Simulation summary

Within DFT-HSE06, Ba2LuPaO6 (Fm-3m) is found to have a calculated direct gap Eg^dir of 5.40 eV, a calculated Eg^SOC of 5.15 eV and a calculated direct band gap with SOC of 5.18 eV.
Within DFT-r2SCAN, RhGeO4 (I41md) is found to have a reflectance at a wavelength of 450 nm of 20 %, a reflectance at a wavelength of 550 nm of 21 %, a reflectance at a wavelength of 633 nm of 20 % and a reflectance at a wavelength of 650 nm of 19 %.
Ca4BiAsN (I4mm) was studied in r2SCAN+rVV10, where its number of electrons in occupied 4p states per As atom equals 4.8, its occupied As 4p band center relative to the Fermi level equals -0.98 eV, its number of electrons in occupied 2p states per N atom equals 4.8 and its occupied N 2p band center relative to the Fermi level equals -1.22 eV.
Y2IrZn (Fm-3m) was studied in DFT-r2SCAN, where its imaginary part of the dielectric constant due to interband transitions at 3 eV equals 12 and its imaginary part of the dielectric constant due to interband transitions at 5 eV equals 14.
Within DFT-r2SCAN, Hf4CoNiP2 (Pm) is found to have a shear modulus G of 101 GPa, a Young's modulus (Y) of 253 GPa, a Poisson's coefficient ν of 0.25, a ρ_calc of 11.5 g/cm³, a bulk modulus (K) of 169 GPa and an AU of 0.29.
Within r2SCAN+U shifted to the HSE06 gap, Ba3Ta2VO9 (P-3m1) is found to have a calculated excess of the optical onset over the energy gap of 0.43 eV, an optical absorption edge at 10 μm⁻¹ (direct transitions only) of 2.48 eV, a direct-transition absorption coefficient α(589 nm) of 0.00 per μm and an ideal solar cell efficiency η (thickness L = 0.5 μm, direct absorption) of 12.5 %.
NaCdF3 (R3c) was studied in DFT-r2SCAN, where its me* (∥ ab) equals 0.53 m₀ and its electron m* (∥ c) equals 0.51 m₀.
Within DFT-r2SCAN, TmRh4B4 (P42/nmc) is found to have a reflectance dip wavelength of 490 nm and a R at the reflectance dip of 48 %.